Computed values

ωB97M-V/SMD//B3LYP-D4 with no outer waters gives the uncharged aqueous species [AuI(H2O)] (linearly coordinated, singlet spin state) a net atomic charge of gold from intrinsic atomic orbitals of 0.40 e, a partial charge of the coordinated iodine atom in the intrinsic atomic orbital basis of -0.55 e, a net charge of the inner-sphere water molecule in the intrinsic atomic orbital basis of 0.15 e and a net atomic charge of the most positive H from IAO population analysis of 0.448 e.

ωB97M-V/SMD//B3LYP-D4 with no outer waters gives aqueous [Au(NH3)3(H2O)]³⁺ (square planar, singlet) a net atomic charge of gold from intrinsic atomic orbitals of 1.45 e, an average IAO charge per NH3 ligand of 0.43 e, a net charge of the inner-sphere water molecule in the intrinsic atomic orbital basis of 0.27 e and a net atomic charge of the most positive H from IAO population analysis of 0.473 e.

ωB97M-V/SMD//B3LYP-D4 with no outer waters gives aqueous [Au(C3H4N2)(H2O)]⁺ (linear, singlet, ligand bound by 1 ring N, protonated at ring N; ligand, in any protonation state: pyrazole) a net atomic charge of gold from intrinsic atomic orbitals of 0.55 e, an intrinsic atomic orbital charge on the pyrazole ligand of 0.27 e, a net charge of the inner-sphere water molecule in the intrinsic atomic orbital basis of 0.18 e and a net atomic charge of the most positive H from IAO population analysis of 0.455 e.